DFT results

Formula, Symmetry, Functional, Result
Fe₄Pt₅, #139, WC, net magnetization 1.4 μB/atom
NaCaP, #189, GGA-PBEsol, compression modulus 45 GPa